First-principles data

- Cu [Fm-3m, no. 225], decohesion at a (100) layer of titanium atoms substituting for copper, Ti areal density 3.92 nm⁻², i.e. 1 per 4 in-plane primitive cells, uncharged cell, interlayer spacing 1.79 Å at the cut: r2SCAN (remark: this method missed its lab check) change in the relaxed work of separation per Ti atom (its segregation energy from the crystal to the new surface, negative if it embrittles) 0.06 eV, relative change in the relaxed work of separation (from the pure crystal's) 1.1 %